Computed values

RPBE on rescaled r2SCAN geometries run on ruthenium aluminide (RuAl) (space group Pm3̄m, cubic), free-standing (110) slab, 0.84 nm thick,, 4 atomic layers, 300 K, current along [001] (remark: not checked against measurements; functionals differ widely on its moments) finished: ballistic conductance per width (Fermi level shifted by -0.2 eV) = 11.8 G₀/nm, ballistic conductance per width (Fermi level shifted by -0.1 eV) = 11.4 G₀/nm, ballistic conductance per width (Fermi level shifted by +0.1 eV) = 12.8 G₀/nm, ballistic conductance per width (Fermi level shifted by +0.2 eV) = 11.2 G₀/nm
r²SCAN run on iridium (Ir) (space group Fm3̄m, cubic), free-standing (111) slab, 4 nm thick,, 18 atomic layers, 300 K, current along [1-21] (remark: not checked against measurements; a lower magnetic state may have been missed) finished: ballistic conductance per width = 88.2 G₀/nm, ballistic conductance per cross-sectional area = 1.71 ×10¹⁵ S/m², ratio to the bulk's ballistic conductance per area = 0.858, ratio to the bulk's conductivity (at the same constant relaxation time) = 0.756